Al2 As2 Ga3 N3 in C2 by AM05 (remark: doubtful) => hole eff. mass (directional harmonic avg.) 1.407 m₀
β-vanadia, uniaxially strained by +1% along [010] by rev-vdW-DF2 => hole eff. mass (directional harmonic avg.) 2.471 m₀, energy relative to the unstrained structure 0.787 meV per atom, uniaxial stress (+ tensile, − compressive) 2.215 GPa
Nb1 O5 V1 in P4/nmm by rev-vdW-DF2 => hole eff. mass (directional harmonic avg.) 2.343 m₀, median of the optical transition energies 5.276 eV
C2H8N4O3 in P21/c, at 1 GPa by optB86b-vdW (remark: doubtful) => hole eff. mass (directional harmonic avg.) 3.465 m₀
Al1 B1 Ga1 Sb3 in Cc, P1 ordered phase, 71% dissimilar pairs by LMBJ => hole eff. mass (directional harmonic avg.) 0.203 m₀
CdSc4Sb4Se in R3m, on the lattice of CdAl4Sb4Se by DFT-r2SCAN => hole eff. mass (directional harmonic avg.) 1.544 m₀
C₇H₃F₂N in P2₁/m by r2SCAN+D3(BJ)-ATM (remark: doubtful) => hole eff. mass (directional harmonic avg.) 3.151 m₀
Cs2 S2 Se1 in Cmc2₁, uniaxially strained by -2% along [001] by DFT-r2SCAN => hole eff. mass (directional harmonic avg.) 3.152 m₀, energy relative to the unstrained structure 0.907 meV per atom, uniaxial stress (+ tensile, − compressive) -0.358 GPa
C26H10F4S4 in P21/c, at 1 GPa by r2SCAN+D3(BJ) (remark: doubtful) => hole eff. mass (directional harmonic avg.) 4.373 m₀
niobium(V) fluoride in P4/n, at 6 GPa by vdW-DF (remark: doubtful) => hole eff. mass (directional harmonic avg.) 5.759 m₀
gittinsite (CaZrSi₂O₇) by vdW-DF (remark: doubtful) => hole eff. mass (directional harmonic avg.) 2.901 m₀
Ga1 In1 P2 in P3m1 by GLLB-SC => hole eff. mass (directional harmonic avg.) 0.289 m₀
dimorphite (tetraarsenic trisulfide) in Pnma, at 1 GPa by rev-vdW-DF2 => hole eff. mass (directional harmonic avg.) 0.570 m₀
C₈H₂₆Al₂N₄ in P1̄, at 1.5 GPa by r2SCAN+D4 => hole eff. mass (directional harmonic avg.) 3.006 m₀
Na2Ta2Se3S in P3m1, -2% biaxial strain in the (0001) plane by DFT-r2SCAN (remark: doubtful) => hole eff. mass (directional harmonic avg.) 0.499 m₀
Br2 Cl4 Se1 Tl2 in I4/mmm, +3% biaxial strain parallel to (001), zero out-of-plane strain by TM => hole eff. mass (directional harmonic avg.) 2.091 m₀
As1 Cu1 S1 in Pbcn by DFT-r2SCAN => hole eff. mass (directional harmonic avg.) 0.204 m₀
Mn2GeSe4 in I-42m, -1.6% uniaxial strain along [001] by DFT-r2SCAN (remark: doubtful: it relaxed to a cell whose proportions differ from the given one's by over 8%) => hole eff. mass (directional harmonic avg.) 1.814 m₀, maximum local spin moment 4.354 Bohr magnetons, orbital moment of the most magnetic element 0.007 Bohr magnetons, energy relative to the unstrained structure 0.340 meV per atom, uniaxial stress (+ tensile, − compressive) -0.260 GPa
GaSF in P3m1, at 1 GPa by DFT (LDA) => hole eff. mass (directional harmonic avg.) 1.565 m₀
Cu1 Ga1 O6 Si2 in R3, (0001) plane strained biaxially by +2% by DFT-PBEsol (remark: doubtful: the gap is so narrow that the bands may be inverted) => hole eff. mass (directional harmonic avg.) 3.840 m₀
H1 K1 P1 in P1, uniaxially strained by +3% along [100] by vdW-DF2 (remark: doubtful) => hole eff. mass (directional harmonic avg.) 2.319 m₀
Au1 Br7 Rb2 in I4/mmm by vdW-DF-C09 (remark: doubtful) => hole eff. mass (directional harmonic avg.) 0.807 m₀
Hf3 O8 Ti1 in R3̄m, at 15 GPa by r2SCAN+rVV10 => hole eff. mass (directional harmonic avg.) 0.735 m₀
wurtzite copper(I) hydride, (0001) plane strained biaxially by -1.2% by TPSS => hole eff. mass (directional harmonic avg.) 0.509 m₀
Ag1 F6 V1 in R3̄ by DFT-r2SCAN (remark: doubtful) => hole eff. mass (directional harmonic avg.) 2.069 m₀
Ag1 As1 F4 in Pmn2₁, fixed AgSbF₄ cell by DFT-r2SCAN (remark: doubtful) => hole eff. mass (directional harmonic avg.) 3.980 m₀
hexagonal tungstic oxide in P6/mmm, applied [11̄00]–[0001] shear of +3.38% by SOGGA (remark: doubtful) => hole eff. mass (directional harmonic avg.) 1.849 m₀
Hf1 Rb4 Se4 in I4̄2m by MS-PBEl => hole eff. mass (directional harmonic avg.) 2.995 m₀
Pb2H6Zn in P21/c by r2SCAN-L => hole eff. mass (directional harmonic avg.) 0.455 m₀
In2SnS5 in P1 by PBEsol+D3 => hole eff. mass (directional harmonic avg.) 0.918 m₀
Br1 F6 Na1 in R3̄m by TASK (remark: doubtful) => hole eff. mass (directional harmonic avg.) 5.046 m₀
O8 Pt5 in F4̄3m by DFT-r2SCAN (remark: doubtful: the gap is so narrow that the bands may be inverted) => hole eff. mass (directional harmonic avg.) 3.070 m₀